crystal, space group, functional, formation enthalpy [eV per atom], experimental value
zirconium carbide (ZrC), P6/mmm, LDA, -0.2, ZrC (Fm-3m): formation enthalpy = -48.5 kcal/mol (298 K)